MoO6SrTe in P312 by DD-r²SCANH -> theoretical band gap 1.8 eV
Pb2Se3Sr in Immm by revTPSS -> theoretical band gap 1.4 eV
Ag2MnO2Se2Sr2 in I4/mmm by DFT-HSE06 -> theoretical band gap 0.0 eV
C5H4N2O3S2 in P-1 by r²SCAN0 -> theoretical band gap 4.1 eV
GdPRh in I41md by PBEsol+DMFT (remark: 4f levels left out) -> theoretical band gap 0.0 eV
Lu2ScAuO6 in P-1, on the lattice of Lu2ScCuO6 by DFT-HSE06 -> theoretical band gap 3.7 eV
ordered Ge0.5Si0.5O2 in Cmmm by DFT-HSE06 -> theoretical band gap 5.3 eV
AlAs8GaIn6 in Amm2, lattice fixed to that of In6AlGaSb8 by B1WC -> theoretical band gap 0.4 eV